At the rev-vdW-DF2 level, Al(CH$_3$)$_2$* on Al/Ni-terminated NiAl(110) precovered with 6.4 CH/nm² (0.94 nm² of surface per periodic cell) (remark: this method missed its lab check on clean surfaces; the layer has a lower arrangement that the search missed) shows a formation energy relative to Al(s), CH$_4$(g) and H$_2$(g) of -0.02 eV and a weakening of adsorption relative to the clean surface (positive if weaker) of -0.23 eV.
According to HISS, an O vacancy near the interface of amorphous HfO2 on monolayer WSe2 (5.0 Å into the amorphous HfO2 from interface 2, at a site bonded to 3 Hf, Fermi level at the VBM of monolayer WSe2, against O2 molecules) (remark: one site in one model; not checked against measurements) has a formation energy, charge state +1 of 4.96 eV and a formation energy, charge state 0 of 6.80 eV.
According to HSE06 (relaxed in HSE06), self-trapped holes (a peroxide at charge +2) in amorphous In-Ga-Zn oxide (In:Ga:Zn = 1:3:6) (on atoms within a few Å of an O site at the top of the valence band, originally bonded to Zn at 1.87 Å, Zn at 1.91 Å, Zn at 1.92 Å, Fermi level at the conduction band minimum, against the perfect film) (remark: a learned potential made the glass; not checked against measurements, and a related check on crystals missed; one site in one model) has a formation energy of the defect in the +2 charge state of 4.29 eV and a formation energy of the defect in the +1 charge state of 1.97 eV.
At the RPBE//rev-vdW-DF2 level, adsorbed Ru(PF$_2$)$_2$(PF$_3$) on Ru(0001) (remark: the same calculation in rev-vdW-DF2 missed its lab check; a ligand is bound by another atom than usual) shows an energy of formation from Ru(s), HF(g), PH$_3$(g) and H$_2$(g) of -5.04 eV.
At the optB88-vdW//rev-vdW-DF2 level, CH on CHC/Rh(111) at a precoverage of 3.0 CHC/nm² (1.01 nm² of surface per periodic cell) (remark: the same calculation in rev-vdW-DF2 missed its lab check on clean surfaces) shows a formation energy ΔE$_f$ with respect to gaseous CH$_4$ and H$_2$ of 0.72 eV and a weakening of adsorption relative to the clean surface (positive if weaker) of 0.06 eV.
At the r2SCAN+rVV10//rev-vdW-DF2 level, adsorbed SiH(CH$_3$)$_2$ on Ni(111) (remark: the same calculation in rev-vdW-DF2 missed its lab check) shows a formation energy referenced to gas-phase CH$_4$, SiH$_4$ and H$_2$ of -1.16 eV.
At the RPBE//rev-vdW-DF2 level, adsorbed CHNCHO on Cu(111) (remark: the same calculation in rev-vdW-DF2 missed its lab check) shows a formation energy relative to CH$_4$(g), NH$_3$(g), H$_2$O(g) and H$_2$(g) of 5.62 eV.
At the r²SCAN level, Cl on O's site in amorphous In-Ga-Zn oxide (In:Ga:Zn = 5:1:3) (at an O site originally bonded to Ga at 1.88 Å, In at 2.16 Å, In at 2.18 Å, In at 2.23 Å, Fermi level at the conduction band minimum, against ½Cl2 and ½O2) (remark: a learned potential made the glass; not checked against measurements; one site in one model; in a larger cell the conduction band may take its electrons) shows a formation energy of the defect in the -1 charge state of 4.71 eV.
According to DD-PBE0, a-Ga-Zn-O (Ga:Zn = 1:5) containing an O_i defect (at a site where it rests at charge 0 as a peroxide ion, with O bonded to Zn at 2.01 Å, Zn at 2.05 Å, Zn at 2.08 Å, and O bonded to Zn at 2.00 Å, Zn at 2.14 Å, Fermi level at the conduction band minimum, against ½O2) (remark: a learned potential made the glass; not checked against measurements, and a related check on crystals missed; one site in one model) has a formation energy of the defect in the 0 charge state of 0.66 eV.
At the r2SCAN+rVV10//rev-vdW-DF2 level, CH$_3$CH(CH$_3$)NCHC* on Si-terminated CoSi$_2$(111) (remark: the same calculation in rev-vdW-DF2 missed its lab check) shows a formation energy referenced to gas-phase CH$_4$, NH$_3$ and H$_2$ of 4.97 eV.
At the rev-vdW-DF2 level, RhCl(PF3) adsorbed on RhAl(110) exposing both Al and Rh atoms (remark: this method missed its lab check; some starts fell apart, so it may be short-lived) shows an E$_f$ [Rh(s)/HCl(g)/HF(g)/PH$_3$(g)/H$_2$(g) references] of -3.59 eV.
At the rev-vdW-DF2 level, CH$_3$C(CH$_2$)NCCH on Co/Si-terminated CoSi(100) (remark: this method missed its lab check) shows a formation energy referenced to gas-phase CH$_4$, NH$_3$ and H$_2$ of 5.44 eV.